LaB2 (lanthanum boride) (P6/mmm)
functional: PET-OMat-S (machine-learned potential)
atomic volume: 13.7 Å³ per atom